Simulation summary

monoclinic Li3BeGeP3 in Cm, no. 8; r2SCAN; net moment 0.0 μB/atom
trigonal LiSrAsO4 in P31c, no. 159; r2SCAN; net moment 0.0 μB/atom
orthorhombic ZnSnN2 in Pmc21, no. 26; r2SCAN; net moment 0.0 μB/atom
orthorhombic CaTa2S4 in Pnnm, no. 58; r2SCAN; net moment 0.0 μB/atom